Computed values

At the rev-vdW-DF2 level, HCOOH* → HCO* + OH* on Ru(10-15) precovered with 8.9 O atoms/nm² (1.35 nm² cell) (remark: the barrier may be too high, as the path starts above the reactants' lowest state; the layer rearranges into a higher form than its reference, and a lower one may exist; the search may have missed a lower arrangement of the layer) shows a C–O distance in the transition state, breaking bond of 2.19 Å, an imaginary frequency of the transition state (magnitude, rigid slab) of 121 cm-1, a total net Bader charge of the adsorbed species in the TS geometry of -0.48 e and a zero-point vibrational energy correction to the forward reaction barrier of -0.09 eV.

At the rev-vdW-DF2 level, the dissociation of adsorbed HCO into adsorbed CH and O on Al(CH3)-precovered Al/Co-terminated CoAl(110) (3.3 Al(CH3)/nm²) (0.91 nm² cell) (remark: the program warned about an electronic state) shows a C–O distance in the transition state, breaking bond of 1.73 Å, an imaginary frequency of the transition state (magnitude, rigid slab) of 462 cm-1, a total net Bader charge of the adsorbed species in the TS geometry of -1.62 e and a zero-point vibrational energy correction to the forward reaction barrier of -0.05 eV.